Simulation summary

crystal; space group; functional; result
Na₃AlB₄O₉; P2₁/m; r²SCAN+SOC; Eg (r2SCAN+SOC) 5.62 eV
C7H11N3O2S; P-1; r²SCAN+rVV10; "electron density-of-states effective mass 10 m_e; effective density of states in the conduction band at 300 K 8.3e+20 cm^-3; gap to the next-higher conduction band 0.11 eV; effective mass of a hole (m*h) 3.8 m_e; valence-band density-of-states effective mass 4.0 m_e; valence-band effective DOS at 300 K 2e+20 cm^-3"